## Ba3O7Ta2 (space group I4/mmm)
Boltzmann equation in r2SCAN results
share of the lattice thermal conductivity that is tunnelling between modes at 300 K by the Boltzmann equation in r2SCAN: 2.74 %
mean width of the phonons, as a share of their frequency, at 300 K by the Boltzmann equation in r2SCAN: 1.38 %

## GaC3NH12 (space group R3m), (21-31) surface
r2SCAN+rVV10 results
surface energy: 0.14 J/m2

## FK2S2V (space group P2/m), temperature: 300
r2SCAN results
share of the heat-carrying phonons' scattering that is by four-phonon collisions at 300 K by the Boltzmann equation in r2SCAN: 24.3 %
free path beyond which half of the heat is carried at 300 K by the Boltzmann equation in r2SCAN: 2.3 nm

## LiN2 (space group P63/mmc)
r2SCAN+rVV10 results
density: 2.04 g/cm³
energy above competing phases: -36 meV/atom
cohesive energy: 4.07 eV/atom
states at Fermi level: 0.28 per eV per atom

## AgMg2AlSe4 (space group I-42m)
r2SCAN+rVV10 results
calculated band gap: 2.38 eV

## AlGaN2 (space group P3m1)
DD-r2SCANH with spin-orbit coupling results
excess of the least direct gap over the band gap by DD-r2SCANH: 0.00 eV

## MgNiAl3 (space group P21/m)
r2SCAN results
root-mean-square Fermi velocity: 7.88 10⁵ m/s
plasma frequency along a: 4.80 eV
plasma frequency along b: 6.62 eV
plasma frequency along c: 5.90 eV

## C4GaTa6 (space group Cmcm)
r2SCAN results
phonon-limited resistivity at 300 K along the best direction in r2SCAN: 56.11 μΩ cm

## vanadium(IV) oxide (space group C2)
r2SCAN+U results
mean linear thermal expansion at 300 K in the full quasi-harmonic approximation by r2SCAN+U: 1.3 10⁻⁶/K
share of the positive part of the expansion at 300 K that modes with a negative Grüneisen parameter cancel, by r2SCAN+U: 50 %
experimental value: VO2 (monoclinic, low-temperature, P21/c): linear thermal expansion coefficient 6.4 10⁻⁶/K (290 to 335 K, average over directions)

## As4CdGe2Mg (space group I-4)
an optimally tuned hybrid (PBE-based, with a spin-orbit correction) results
calculated excess of the least direct gap over the band gap, by the optimally tuned hybrid: 0.00 eV

## Mn4Si4ThY3 (space group P4mm)
r2SCAN+DMFT at 600 K with a fixed double counting results
resistivity's change with a tenth of the assumed scattering rate: 8 %
paramagnet's power factor at 600 K by DMFT: 0.0 μW/(cm K²)
paramagnet's electronic thermal conductivity at 600 K by DMFT: 7.3 W/(m K)

## (110)-oriented Ba4SbSn surface (space group I41/amd)
r2SCAN results
surface energy: 0.45 J/m2